DFT results

Ga2Ti7O6 (space group C2/m); DFT (r2SCAN); Vzz at the Ga nucleus: 7.98 ×10²¹ V/m²; Ga-site field-gradient asymmetry parameter: 0.88; magnitude of CQ(Ga): 33.0 MHz; highest zero-field quadrupole resonance frequency of the Ga nuclei: 18.5 MHz